Simulation summary

Ga₃Cu₂AsSe₂S₂ (No. 119) by r2SCAN -> magnetic moment per atom 0.00 μ_B/atom